First-principles data

With ωB97X-D3(BJ), we obtain for gaseous RhCp(vtms)(CO) (name: carbonyl(cyclopentadienyl)(vinyltrimethylsilane)rhodium) a Hirshfeld atomic charge of Rh of 0.30 e, a Hirshfeld charge on the Cp ligand of -0.09 e, a Hirshfeld charge on the vinyltrimethylsilane ligand of -0.14 e and a net Hirshfeld charge on coordinated CO of -0.07 e.